Formula  Space group  System  Theory  E_surf [J m-2]
B2 IrAl (221) surface  -  -  r2SCAN+rVV10  2.74
PtIn7Se20 (110) surface  P1  -  r2SCAN+rVV10  0.21
ScMoSi (101) surface  Pnma  -  r2SCAN meta-GGA  1.95
SrEr2Se4  Pnma  (101) surface  r2SCAN+rVV10  0.83
ZrTiAl  P63/mmc  (11-20) surface  r2SCAN meta-GGA  1.94
Ti4CN3 (001) surface  I4/mmm  -  r2SCAN meta-GGA  1.59
ZrNb3C4 (01-18) surface  R-3m  -  r2SCAN+rVV10  1.90
pyrite-type GeN2 (110) surface  Pa-3  -  r2SCAN+rVV10  3.08
Cs6SI4 (12-32) surface  R-3c  -  r2SCAN+rVV10  0.20
TaV2C (10-10) surface  P6_3/mmc  -  r2SCAN meta-GGA  2.69
BaCu4S4 (01-11) surface  P-3m1  -  r2SCAN meta-GGA  0.16
Zn2Sn2SbP3 (100) surface  C2  -  r2SCAN meta-GGA  0.68